First-principles data

r²SCAN on HSE06 geometries run on ordered Hf0.5Zr0.5O2 in #7, substitutional Ta on the Hf site complexed with substitutional N on the O site, polar orthorhombic phase, Hf and Zr in alternate (001) planes, charge -1, spin 1/2, on the O site with 2 Hf and 2 Zr at a mean 2.19 Å, about C1 symmetry, nucleus: Ta with 1 N at 2.03 Å and 6 O at 2.06 to 2.35 Å, part of the defect and with the most spin (remark: transition-metal guests' couplings missed their lab check; the orbital term is left out, and may be large; the isotropic part lacks core polarization; in a test radical the isotropic part was over 25% off the all-electron value) finished: axial ¹⁸¹Ta hyperfine coupling b (A∥ = a + 2b) = -45.2 MHz
r²SCAN on HSE06 geometries run on m-zirconium oxide, substitutional Ta on the Zr site complexed with substitutional Al on the Zr site, charge +1, spin 1/2, about C1 symmetry, nucleus: Ta with 7 O at 1.95 to 2.26 Å, part of the defect, 4.04 Å from the atom with the most spin (remark: transition-metal guests' couplings missed their lab check; a lower, rearranged state exists; the isotropic part lacks core polarization; in a test radical the isotropic part was over 25% off the all-electron value) finished: axial ¹⁸¹Ta hyperfine coupling b (A∥ = a + 2b) = 0.27 MHz
PBEsol on HSE06 geometries run on corundum (aluminium oxide), interstitial Ta atom, charge +1, spin 1, about S6 symmetry, nucleus: Ta with 6 O at 2.15 Å and 2 Al at 2.30 Å, part of the defect and with the most spin (remark: transition-metal guests' couplings missed their lab check; the orbital term is left out, and may be large; the isotropic part lacks core polarization) finished: axial ¹⁸¹Ta hyperfine coupling b (A∥ = a + 2b) = -18.4 MHz
DD-PBE0 on HSE06 geometries run on monoclinic hafnium dioxide in #14, substitutional Zr on the Hf site complexed with substitutional Ta on the Hf site, charge 0, spin 1/2, about C1 symmetry, nucleus: Ta with 7 O at 2.01 to 2.23 Å, part of the defect and with the most spin (remark: transition-metal guests' couplings missed their lab check; the orbital term is left out, and may be large; the isotropic part lacks core polarization) finished: axial ¹⁸¹Ta hyperfine coupling b (A∥ = a + 2b) = 82.2 MHz
DD-PBE0 on HSE06 geometries run on wurtzite GaN in P63mc, Ta on Ga's site, charge +1, spin 1/2, about Cs symmetry, nucleus: Ta with 4 N at 1.98 to 2.05 Å, part of the defect and with the most spin (remark: transition-metal guests' couplings missed their lab check; the orbital term is left out, and may be large; the isotropic part lacks core polarization) finished: axial ¹⁸¹Ta hyperfine coupling b (A∥ = a + 2b) = 58.7 MHz